DFT results

| compound | space group | case | theory | remark | result |
|---|---|---|---|---|---|
| Al2BAs3 | Imm2 | (100) surface, 11.2 Å film | HSE | - | average nearest-neighbour interatomic distance 2.198 Å; vertical distance between the film's topmost and bottommost nuclei 9.930 Å; smallest interatomic separation 2.033 Å |
| L12 TiPt3 | Pm-3m | Sn_Ti defect, 25% Sn-doped | PBEsol+DMFT | - | maximum long-time d-shell magnetic moment in the paramagnetic phase 0.062 μ_B; maximum equal-time d-shell moment 1.549 μ_B |
| Sb5Se5S2 | C2/m | - | GGA-PBEsol | - | Debye temperature Θ_D from the average sound velocity 155.1 K |
| Al3B5N5P3 | Cm | - | optB88-vdW | - | CBM effective mass 0.96 m₀ |
| Nb5Se4 | I4/m | - | BLYP | - | N(E) within ~0.2 eV of E_F 0.572 states/eV per atom |
| Sc4IrCu2Zn | R-3m | - | HSE | doubtful: it includes the strain energy of another functional's geometry | formation energy per atom -0.58 eV atom⁻¹ |
| Ge3Si2C | P3m1 | Ga substituting for Si (site 1 of 2), 1 in 18 | r²SCAN | - | N(E) within ~0.4 eV of E_F 0.070 states/eV per atom |
| Ge2BiInTe5 | P3m1 | Zn_In defect, on 1 of 4 sublattice sites | r2SCAN+rVV10 | - | substitutional energy 0.02 eV |
| Pt3Cu4 | C2/m | (100) facet, 10.4-Å-thick slab | HSE12s | - | N(E) within ~0.2 eV of E_F 0.337 states/eV per atom |
| VH4O2I2 | C2/m | - | PBEsol+SOC | doubtful | hole conductivity effective mass (directional harmonic mean) 2.002 m₀ |
| In3Ga4AsSb6 | Cm | In_Sb^{0} defect (site 1 of 6), 42-atom simulation cell | HSE | doubtful: the moment doesn't fit the electron count, so bands are partly filled on this k-mesh | calculated occupied-unoccupied gap 0.000 eV; net μ_spin per cell 1 μ_B; maximum spin magnetic moment on a single atom 0.075 μ_B |
| Zr4PtAg | P4/mmm | (110) facet, 9.4-Å-thick slab | r2SCAN+SOC | - | workfunction 3.75 eV |